Task: estimate the DFT (r2SCAN) result for Pd9Ag2Sn [P4/mmm, tetragonal].
Answer: real part of the dielectric constant at a wavelength of 633 nm -11 and ε″(633 nm) 17